| Compound | Case | Theory | Remark | E$_{removal}$ (easiest site found, any ligands from the surface) [eV] |
|---|---|---|---|---|
| rearranged form of amorphous Al2O3 with F, after adsorbing 7.2 HF per nm² | removal of one surface atom as AlF3(g), 1.11 nm² cell | RPBE//r2SCAN+rVV10 | not checked against measurements; a rebuilt layer, which a real surface needn't reach; an upper bound; one patch of a glass that a learned potential made | 2.19 |
| initially bare Si0.5Ge0.5(100), with buckled dimers (p(2×2)), after adsorbing 8.2 F per nm² | removal of one surface atom as GeF4(g), 1.23 nm² cell | r2SCAN+rVV10 | not checked against measurements; a rebuilt layer, which a real surface needn't reach; an upper bound; one random arrangement of the alloy | 6.18 |
| Cl-adsorbed NiSi(010) (7.1 atoms/nm² on the bare surface, Pnma setting with b shortest) | removal of one surface atom as Ni(g), 1.13 nm² cell | RPBE//r2SCAN+rVV10 | not checked against measurements; a rebuilt layer, which a real surface needn't reach; an upper bound; the starting surface has a lower form | 4.86 |
| HF-adsorbed fluorinated w-ZnO(10$\bar{1}$0) (rearranged, with surface F, 4.5 HF/nm²) | removal of one surface atom as ZnF2(g), 1.34 nm² cell | rev-vdW-DF2//r2SCAN+rVV10 | not checked against measurements; a rebuilt layer, which a real surface needn't reach; an upper bound | 2.06 |
| amorphous HfO2 with 6.7 OH per nm², after adsorbing 5.0 HF per nm² | removal of one surface atom as HfF4(g), 1.20 nm² cell | rev-vdW-DF2//r2SCAN+rVV10 | not checked against measurements; a rebuilt layer, which a real surface needn't reach; an upper bound; one patch of a glass that a learned potential made | 3.17 |
| initially bare Ge(100), with buckled dimers (p(2×2)), after adsorbing 1.6 Cl per nm² | removal of one surface atom as GeCl(g), 1.28 nm² cell | rev-vdW-DF2//r2SCAN+rVV10 | not checked against measurements; an upper bound | 3.72 |
| La$_2$O$_3$ (0001) facet (hexagonal phase, hydroxylated with OH, rearranged) with Cl in place of OH at an areal density of 2.5 nm⁻² | removal of one surface atom as LaCl3(g), 1.20 nm² cell | rev-vdW-DF2//r2SCAN+rVV10 | not checked against measurements; an upper bound | 6.93 |
| Al(111) surface carrying 7.3 adsorbed iodine atoms per nm², with no termination before adsorption | removal of one surface atom as AlI3(g), 0.83 nm² cell | r2SCAN+rVV10 | not checked against measurements; a rebuilt layer, which a real surface needn't reach; an upper bound | 1.21 |
| Cu(111) surface carrying 13.7 adsorbed fluorine atoms per nm², with no termination before adsorption | removal of one surface atom as Cu(g), 0.66 nm² cell | r2SCAN+rVV10 | not checked against measurements; a rebuilt layer, which a real surface needn't reach; an upper bound | 4.48 |
| initially bare TiN(100), after replacing 8.4 N per nm² by O | removal of one surface atom as NO(g), 0.71 nm² cell | r2SCAN+rVV10 | not checked against measurements; an upper bound | 9.93 |
| initially bare Si(100), with buckled dimers (p(2×2)), after adsorbing 5.1 HF per nm² | removal of one surface atom as SiF4(g), 1.18 nm² cell | rev-vdW-DF2//r2SCAN+rVV10 | not checked against measurements; a rebuilt layer, which a real surface needn't reach; an upper bound | 2.18 |
| reconstructed bare β-Si$_3$N$_4$(0001) after substitution of Cl for N (1.3 N sites per nm², 3 Cl per site) | removal of one surface atom as SiCl4(g), 1.50 nm² cell | rev-vdW-DF2//r2SCAN+rVV10 | not checked against measurements; a rebuilt layer, which a real surface needn't reach; an upper bound | 9.38 |
| hydroxylated monoclinic ZrO2(-111), with 4.5 bridging OH per nm², after adsorbing 6.0 HF per nm² | removal of one surface atom as H2O(g), 1.33 nm² cell | HSE06//r2SCAN+rVV10 | not checked against measurements; a rebuilt layer, which a real surface needn't reach; an upper bound | 0.74 |
| initially bare Ni(110), after adsorbing 17.7 H per nm² | removal of one surface atom as Ni(g), 0.68 nm² cell | rev-vdW-DF2//r2SCAN+rVV10 | not checked against measurements; an upper bound; its electronic state is in doubt | 5.18 |
| Mo(110) surface carrying 3.6 adsorbed hydrogen atoms per nm², with no termination before adsorption | removal of one surface atom as Mo(g), 0.84 nm² cell | RPBE//r2SCAN+rVV10 | not checked against measurements; an upper bound | 6.98 |
| HCl-covered rutile SnO$_2$(110) (7.0 HCl/nm², initially bare) | removal of one surface atom as SnCl4(g), 1.29 nm² cell | r2SCAN+rVV10 | not checked against measurements; a rebuilt layer, which a real surface needn't reach; an upper bound; sensitive to the slab's thickness | 4.14 |